DFT results

elemental ruthenium (space group P63/mmc, hexagonal), unsupported (0001) film with a thickness of 0.43 nm, made, thickness of 2 atomic planes by r²SCAN (remark: not checked against measurements) -> per-atom excess energy E_exc vs. bulk (0 K) 1.081 eV atom⁻¹, effective surface energy γ_eff at 0 K (excess energy per nominal area) 2.73 J/m²
PtSi (space group Pnma), free-standing 0.57 nm diameter [010] nanowire, 6 atoms per repeat, as Pt3Si3 by PBEsol on rescaled r2SCAN geometries (remark: not checked against measurements; run without spin, though it may be magnetic) -> per-atom excess energy E_exc vs. bulk (0 K) 1.162 eV atom⁻¹, effective surface energy γ_eff at 0 K (excess energy per nominal area) 1.76 J/m²
ruthenium monoaluminide (space group Pm-3m, cubic), freestanding nanowire (growth direction [110], diameter 0.49 nm), 6 atoms/cell, cell formula Al3Ru3 by r²SCAN (remark: not checked against measurements; partly reconstructed from the ideal cut; magnetic here, unlike the bulk, perhaps spuriously) -> per-atom excess energy E_exc vs. bulk (0 K) 1.981 eV atom⁻¹, effective surface energy γ_eff at 0 K (excess energy per nominal area) 2.93 J/m²
cobalt metal (space group Fm-3m, cubic), unsupported (100) film with a thickness of 1.73 nm, made, thickness of 10 atomic planes by GGA-PBEsol (remark: not checked against measurements) -> per-atom excess energy E_exc vs. bulk (0 K) 0.220 eV atom⁻¹, effective surface energy γ_eff at 0 K (excess energy per nominal area) 2.94 J/m²
IrAl (space group Pm-3m), free-standing 0.48 nm diameter [100] nanowire, 4 atoms per repeat, as Al2Ir2 by r²SCAN (remark: not checked against measurements; magnetic here, unlike the bulk, perhaps spuriously) -> per-atom excess energy E_exc vs. bulk (0 K) 1.933 eV atom⁻¹, effective surface energy γ_eff at 0 K (excess energy per nominal area) 2.76 J/m²
wolfram (space group Im-3m, cubic), unsupported (110) film with a thickness of 4.04 nm, made, thickness of 18 atomic planes by r²SCAN (remark: not checked against measurements) -> per-atom excess energy E_exc vs. bulk (0 K) 0.174 eV atom⁻¹, effective surface energy γ_eff at 0 K (excess energy per nominal area) 3.53 J/m²
rhodium monosilicide (space group Pnma, orthorhombic), freestanding nanowire (growth direction [010], diameter 0.75 nm), 10 atoms/cell, cell formula Rh5Si5 by r²SCAN (remark: not checked against measurements; magnetic here, unlike the bulk, perhaps spuriously) -> per-atom excess energy E_exc vs. bulk (0 K) 1.070 eV atom⁻¹, effective surface energy γ_eff at 0 K (excess energy per nominal area) 2.35 J/m²
nickel monosilicide (space group Pnma, orthorhombic), freestanding nanowire (growth direction [001], diameter 0.47 nm), 8 atoms/cell, cell formula Ni4Si4 by r²SCAN (remark: not checked against measurements; magnetic here, unlike the bulk, perhaps spuriously) -> per-atom excess energy E_exc vs. bulk (0 K) 1.368 eV atom⁻¹, effective surface energy γ_eff at 0 K (excess energy per nominal area) 2.15 J/m²
tungsten monocarbide (space group P-6m2, hexagonal), unsupported (0001) film with a thickness of 1.28 nm, made, 9-layer slab, W-terminated on both sides by RPBE on rescaled r2SCAN geometries (remark: not checked against measurements) -> E − E_bulk per atom (0 K, μ of excess atoms set to that of metallic W) 0.324 eV atom⁻¹, surface energy per nominal area at 0 K (excess atoms referenced to W metal) 3.14 J/m²
Ta (space group Im-3m), free-standing 3.04 nm thick (110) film, 13 atomic layers by RPBE on rescaled r2SCAN geometries (remark: not checked against measurements) -> per-atom excess energy E_exc vs. bulk (0 K) 0.168 eV atom⁻¹, effective surface energy γ_eff at 0 K (excess energy per nominal area) 2.22 J/m²
elemental rhodium (space group Fm-3m, cubic), freestanding nanowire (growth direction [100], diameter 0.98 nm), 21 atoms/cell by RPBE on rescaled r2SCAN geometries (remark: not checked against measurements) -> per-atom excess energy E_exc vs. bulk (0 K) 0.817 eV atom⁻¹, effective surface energy γ_eff at 0 K (excess energy per nominal area) 2.28 J/m²
rhodium aluminide (space group Pm-3m, cubic), unsupported (111) film with a thickness of 3.01 nm, made, 35-layer slab, Al-terminated on both sides by PBEsol on rescaled r2SCAN geometries (remark: not checked against measurements) -> E − E_bulk per atom (0 K, μ of excess atoms set to that of metallic Al) 0.090 eV atom⁻¹, surface energy per nominal area at 0 K (excess atoms referenced to Al metal) 1.64 J/m²
osmium (space group P63/mmc, hexagonal), freestanding nanowire (growth direction [0001], diameter 0.64 nm), 10 atoms/cell by PBEsol on rescaled r2SCAN geometries (remark: not checked against measurements) -> per-atom excess energy E_exc vs. bulk (0 K) 2.379 eV atom⁻¹, effective surface energy γ_eff at 0 K (excess energy per nominal area) 4.39 J/m²
aluminium (space group Fm-3m, cubic), freestanding nanowire (growth direction [100], diameter 2.35 nm), 109 atoms/cell by PBEsol on rescaled r2SCAN geometries (remark: not checked against measurements) -> per-atom excess energy E_exc vs. bulk (0 K) 0.204 eV atom⁻¹, effective surface energy γ_eff at 0 K (excess energy per nominal area) 1.19 J/m²
nickel disilicide (space group Fm-3m, cubic), unsupported (110) film with a thickness of 0.38 nm, made, thickness of 2 atomic planes by PBEsol on rescaled r2SCAN geometries (remark: not checked against measurements) -> per-atom excess energy E_exc vs. bulk (0 K) 0.626 eV atom⁻¹, effective surface energy γ_eff at 0 K (excess energy per nominal area) 1.46 J/m²
vanadium disilicide (space group P6222, hexagonal), unsupported (10-10) film with a thickness of 0.74 nm, made, 11 atomic planes, both surfaces truncated at the Si plane 0.64 Å above the next Si plane by RPBE on rescaled r2SCAN geometries (remark: not checked against measurements) -> energy ΔE above the bulk crystal at T = 0 K with diamond-phase Si as the reservoir for atoms in excess of stoichiometry 0.384 eV atom⁻¹, nominal-area surface energy γ (0 K, excess atoms at the chemical potential of bulk Si in the diamond structure) 1.78 J/m²
Ru2Si (space group Pnma, orthorhombic), unsupported (001) film with a thickness of 0.99 nm, made, 16 atomic layers, Si termination top and bottom, bulk-truncated d_12(Si–Ru) = 0.24 Å by r²SCAN (remark: not checked against measurements) -> energy ΔE above the bulk crystal at T = 0 K with diamond-phase Si as the reservoir for atoms in excess of stoichiometry 0.314 eV atom⁻¹, nominal-area surface energy γ (0 K, excess atoms at the chemical potential of bulk Si in the diamond structure) 1.91 J/m²
iridium (space group Fm-3m, cubic), freestanding nanowire (growth direction [110], diameter 0.45 nm), 3 atoms/cell by PBEsol on rescaled r2SCAN geometries (remark: not checked against measurements; the relaxation wasn't fully converged) -> per-atom excess energy E_exc vs. bulk (0 K) 2.814 eV atom⁻¹, effective surface energy γ_eff at 0 K (excess energy per nominal area) 3.57 J/m²
zirconium(III) nitride (space group Fm-3m, cubic), unsupported (100) film with a thickness of 0.92 nm, made, thickness of 4 atomic planes by r²SCAN (remark: not checked against measurements) -> per-atom excess energy E_exc vs. bulk (0 K) 0.265 eV atom⁻¹, effective surface energy γ_eff at 0 K (excess energy per nominal area) 1.61 J/m²
CuAl2 (space group I4/mcm), free-standing 0.48 nm diameter [001] nanowire, 6 atoms per repeat, as Al4Cu2 by RPBE on rescaled r2SCAN geometries (remark: not checked against measurements) -> per-atom excess energy E_exc vs. bulk (0 K) 0.933 eV atom⁻¹, effective surface energy γ_eff at 0 K (excess energy per nominal area) 1.20 J/m²
cobalt disilicide (space group Fm-3m, cubic), unsupported (110) film with a thickness of 1.88 nm, made, thickness of 10 atomic planes by PBEsol on rescaled r2SCAN geometries (remark: not checked against measurements) -> per-atom excess energy E_exc vs. bulk (0 K) 0.164 eV atom⁻¹, effective surface energy γ_eff at 0 K (excess energy per nominal area) 1.97 J/m²
titanium(III) nitride (space group Fm-3m, cubic), unsupported (100) film with a thickness of 0.85 nm, made, thickness of 4 atomic planes by RPBE on rescaled r2SCAN geometries (remark: not checked against measurements) -> per-atom excess energy E_exc vs. bulk (0 K) 0.154 eV atom⁻¹, effective surface energy γ_eff at 0 K (excess energy per nominal area) 1.08 J/m²
trimolybdenum silicide (space group Pm-3n, cubic), freestanding nanowire (growth direction [100], diameter 0.55 nm), 8 atoms/cell, cell formula Mo6Si2 by r²SCAN (remark: not checked against measurements; magnetic here, unlike the bulk, perhaps spuriously) -> per-atom excess energy E_exc vs. bulk (0 K) 1.900 eV atom⁻¹, effective surface energy γ_eff at 0 K (excess energy per nominal area) 2.87 J/m²
scandium trialuminide (space group Pm-3m, cubic), unsupported (110) film with a thickness of 1.88 nm, made, 13-layer slab, Al-terminated on both sides by r²SCAN (remark: not checked against measurements) -> E − E_bulk per atom (0 K, μ of excess atoms set to that of metallic Al) 0.154 eV atom⁻¹, surface energy per nominal area at 0 K (excess atoms referenced to Al metal) 1.36 J/m²
cobalt monoaluminide (space group Pm-3m, cubic), unsupported (100) film with a thickness of 0.42 nm, made, 3-layer slab, Al-terminated on both sides by r2SCAN on rescaled PBEsol geometries (remark: not checked against measurements) -> E − E_bulk per atom (0 K, μ of excess atoms set to that of metallic Al) 0.433 eV atom⁻¹, surface energy per nominal area at 0 K (excess atoms referenced to Al metal) 1.31 J/m²
columbium (space group Im-3m, cubic), unsupported (111) film with a thickness of 0.48 nm, made, thickness of 5 atomic planes by RPBE on rescaled r2SCAN geometries (remark: not checked against measurements) -> per-atom excess energy E_exc vs. bulk (0 K) 1.052 eV atom⁻¹, effective surface energy γ_eff at 0 K (excess energy per nominal area) 2.18 J/m²
copper (space group Fm-3m, cubic), unsupported (100) film with a thickness of 5.01 nm, made, thickness of 28 atomic planes by r²SCAN (remark: not checked against measurements) -> per-atom excess energy E_exc vs. bulk (0 K) 0.049 eV atom⁻¹, effective surface energy γ_eff at 0 K (excess energy per nominal area) 1.70 J/m²
platinum (space group Fm-3m, cubic), freestanding nanowire (growth direction [110], diameter 1.95 nm), 55 atoms/cell by GGA-PBEsol (remark: not checked against measurements) -> per-atom excess energy E_exc vs. bulk (0 K) 0.401 eV atom⁻¹, effective surface energy γ_eff at 0 K (excess energy per nominal area) 2.08 J/m²
molybdenum (space group Im-3m, cubic), unsupported (110) film with a thickness of 0.89 nm, made, thickness of 4 atomic planes by r²SCAN (remark: not checked against measurements) -> per-atom excess energy E_exc vs. bulk (0 K) 0.671 eV atom⁻¹, effective surface energy γ_eff at 0 K (excess energy per nominal area) 3.05 J/m²
Ni2Si (space group Pnma), free-standing 0.18 nm thick (010) film, 1 atomic layer by PBEsol on rescaled r2SCAN geometries (remark: not checked against measurements) -> per-atom excess energy E_exc vs. bulk (0 K) 1.572 eV atom⁻¹, effective surface energy γ_eff at 0 K (excess energy per nominal area) 2.19 J/m²
niobium disilicide (space group P6222, hexagonal), freestanding nanowire (growth direction [2-1-10], diameter 0.84 nm), 18 atoms/cell, cell formula Nb6Si12 by RPBE on rescaled r2SCAN geometries (remark: not checked against measurements; partly reconstructed from the ideal cut) -> per-atom excess energy E_exc vs. bulk (0 K) 0.782 eV atom⁻¹, effective surface energy γ_eff at 0 K (excess energy per nominal area) 1.76 J/m²
ruthenium monosilicide (space group Pm-3m, cubic), unsupported (111) film with a thickness of 0.42 nm, made, 5-layer slab, Si-terminated on both sides by PBEsol on rescaled r2SCAN geometries (remark: not checked against measurements) -> energy ΔE above the bulk crystal at T = 0 K with diamond-phase Si as the reservoir for atoms in excess of stoichiometry 0.610 eV atom⁻¹, nominal-area surface energy γ (0 K, excess atoms at the chemical potential of bulk Si in the diamond structure) 1.66 J/m²